Simulation summary

Crystal, System, Theory, Remark, Result
hexagonal La₂O₃, "vacancy-Zr pair (Vac_{O}–Zr_{La}), in its lowest form at each charge", HSE, an unsure charge correction; not checked against measurements, "pressure dependence of the (+3/+2) level above E_V, d(E_T − E_V)/dP -34 meV/GPa; rate of change with pressure of E_C − E_T for the (+3/+2) level 39 meV/GPa"
SiI₂N(CH₃)₂* dissociation to SiIN(CH₃)₂* and I* on Mo/Si-terminated t-MoSi₂(110), -, r²SCAN+rVV10//rev-vdW-DF2, not checked against measurements; an adsorbate has partly split, reaction energy at infinite separation of the adsorbed species -0.11 eV